Crystal, Symmetry, System, Functional, Result, lab value
RaSnSe₂, Pm, spin polarisation off, vdW-DF-cx, mass per unit volume 6.54 g/cc, -
LiMnGaF₇, Cc, element: Li, r2SCAN+U, energy above the convex hull with all lithium removed 98 meV/atom, -
BaBiCuS₃, Cmcm, -, r2SCAN+rVV10, B0 57 GPa, -
siderite (iron carbonate), -, -, PBE, mass per unit volume 3.87 g/cc; decomposition energy (negative if stable) 92 meV/atom; E_coh 5.60 eV per atom, "density = 3.96 g/cm³ (siderite, pure FeCO3)"
gamma-triphosphorus pentanitride, Imm2, -, r²SCAN, enthalpy of formation -0.33 eV per atom, "P3N5 (phase not stated): formation enthalpy = -70.4 kcal/mol, or -0.382 eV/atom (from red P)"
NaBeAlP₂, P2/m, -, HSE06, net spin moment 0.00 Bohr magnetons per atom, -
Ta₅Os₂Al, I4/mmm, -, PBE, net spin moment 0.00 Bohr magnetons per atom, -
UIrPtAlSi, P4/nmm, -, r²SCAN, decomposition energy (negative if stable) -41 meV/atom; DOS at the Fermi level 0.71 per eV per atom, -